Computed values

thermal ALD of Ru films on a Ru(0001) substrate by alternating pulses of Ru(η4-C4H6)(η6-C6H5Et) and N₂H₄ (doses: 10 Pa for 2 s then 100 Pa for 10 s, with 5 s purges, PhEt: ethylbenzene) was studied in a mean-field microkinetic model on RPBE//rev-vdW-DF2 (worse than guessing on published processes) (remark: this model missed its lab check; the precursor already loosens a ligand as it lands; the model has no sink for the precursor's carbon, so any that stays limits growth; self-limited growth), where its net Ru growth per cycle (400 °C) equals 0.88 atoms/nm².